Simulation summary

r2SCAN predicts that Al3ClGe3Li4O12 sodalite has a main component Vzz of the EFG tensor at Li of 0.025 ×10²¹ V/m², a Li quadrupolar asymmetry parameter ηQ of 0.00, a Li NQCC (absolute value) of 0.024 MHz, a position of the highest-frequency peak in the lithium NQR spectrum of 0.012 MHz, a main component Vzz of the EFG tensor at Al of 0.00 ×10²¹ V/m² and a main component Vzz of the EFG tensor at Ge of 0.41 ×10²¹ V/m².